First-principles data

Crystal; Space group; Case; Theory; Result
shandite Co3Sn2Se2; R-3m; -; DFT (PBEsol); "DOS within ~0.4 eV of E_F 0.645 states/eV per atom; spin polarization P close to the Fermi level 7.92 %; largest single-site spin moment (m_max) 0.290 Bohr magnetons"
tetragonal CrCu2Se4; P-42m; -; PBEsol+DMFT; "maximum dynamically screened moment of a d shell in the paramagnetic state 0.151 Bohr magnetons; largest instantaneous d-electron local moment 1.921 Bohr magnetons; mass enhancement factor 1.111"
trigonal BiInAu; P3m1; neutral Bi on the In site (site 3 of 3), 36-atom simulation cell; DFT (PBEsol); DOS within ~0.4 eV of E_F 0.389 states/eV per atom
orthorhombic Ti2HfN (100) surface; Cmmm; thickness t = 9.1 Å; DFT (r2SCAN); electron work function 4.3 eV